Calculated properties

DFT-r2SCAN run on In3GaPAs3 (space group Cm), (010) surface, 4.2 Å film finished: electron affinity = 3.49 eV
DFT-r2SCAN run on intermetallic FeCo3 (space group R-3m), neutral Co monovacancy (next to 12 Co), simulation box of 36 atoms finished: electronic density of states near the Fermi level (within about 0.4 eV) = 0.781 states/eV per atom, spin polarisation near the Fermi level = -65.19 %, total spin moment per cell = 72.62 μ_B, largest single-site spin moment (m_max) = 2.865 μ_B
DFT-PBEsol run on intermetallic IrCo2Ga (space group F-43m), Au substitutional on Co (next to 4 Co and 4 Ir), site fraction 1/16 finished: substitution energy = 1.05 eV
mBEEF run on CaLaPTe (space group R3m), (11-20) surface, 6.5 Å film finished: electron affinity = 2.99 eV